First-principles data

hybrid DFT (HSE06) gives a C vacancy near the interface of nitrided SiO2 on the polar faces of 4H-SiC (6.4 Å into the 4H-SiC from interface 1, the Si face, (0001), of 4H-SiC against nitrided SiO2, at a site bonded to 4 Si) (remark: one site in one model; this method missed its lab check; includes rebonding) a vertical (-1 → -2) level relative to the valence band maximum of 4H-SiC of 3.58 eV, a reorganization energy in the final charge state, q = -1 → -2 of 0.72 eV, a vertical (-2 → -1) level relative to the valence band maximum of 4H-SiC of 2.16 eV, a reorganization energy in the final charge state, q = -2 → -1 of 0.70 eV and a ΔQ between the relaxed geometries of charge states -1 and -2 of 3.1 amu^½ Å.

hybrid DFT (HSE06) gives a Si vacancy near the Al2O3/4H-SiC(0001) interface (5.9 Å into the 4H-SiC from interface 1, the Si face, (0001), of 4H-SiC against Al2O3, at a site bonded to 4 C) (remark: one site in one model; the defect moves or rebonds away from this site; this method missed its lab check; includes rebonding) a vertical (+1 → 0) level relative to the valence band maximum of 4H-SiC of 2.73 eV, a reorganization energy in the final charge state, q = +1 → 0 of 0.70 eV, a vertical (0 → +1) level relative to the valence band maximum of 4H-SiC of 1.47 eV, a reorganization energy in the final charge state, q = 0 → +1 of 0.56 eV and a ΔQ between the relaxed geometries of charge states +1 and 0 of 10.7 amu^½ Å.